r2SCAN, an upper bound gives Sb4AsF15 (space group Ama2) a ferroelectric double-well depth of 41.8 meV/atom and a ferroelectric switching barrier of 41.8 meV/atom.